At the ωB97M-V/SMD//B3LYP-D4 with no outer waters level, the aqueous species Ga(C5H7O2)2(H2O)2⁺ (octahedral, singlet, ligand bound by 4 carbonyl O; ligand, in any protonation state: acetylacetonate) shows an intrinsic atomic orbital (IAO) charge of the Ga atom of 1.30 e, a mean intrinsic atomic orbital charge per acetylacetonate ligand of -0.36 e, a mean net charge per inner-sphere water molecule in the intrinsic atomic orbital basis of 0.21 e and an IAO charge on the most positive H of 0.444 e.